DFT results

C16H16CuN2S4 [P21/c]
functional: r2SCAN+rVV10
Bader volume averaged over N sites: 11.1 Å^3
Bader volume averaged over H sites: 6.5 Å^3
Bader volume averaged over Cu sites: 14.7 Å^3
Bader volume averaged over C sites: 10.6 Å^3
Bader volume averaged over S sites: 29.6 Å^3

Co<sub>4</sub>Ni<sub>5</sub> [I4/m]
functional: r²SCAN
Bader volume averaged over Co sites: 10.5 Å^3
Bader volume averaged over Ni sites: 10.9 Å^3

Fr<sub>5</sub>ReO<sub>6</sub> [C2/m]
functional: r²SCAN
Bader volume averaged over Fr sites: 36.3 Å^3
Bader volume averaged over Re sites: 8.9 Å^3
Bader volume averaged over O sites: 15.2 Å^3

Pd<sub>4</sub>Au<sub>3</sub>Bi [I4/mmm]
functional: r²SCAN
Bader volume averaged over Pd sites: 15.9 Å^3
Bader volume averaged over Au sites: 18.3 Å^3
Bader volume averaged over Bi sites: 18.7 Å^3